non-polar orthorhombic (Pbcn) HfO2 with Lu on 3.12% of the cation sites and Nb on 3.12% of the cation sites, stress-free, one quasi-random Hf30LuNbO64 cell by r²SCAN+rVV10 (remark: not checked against measurements) -> energy referenced to the polar Pca21 structure 64.1 meV per formula unit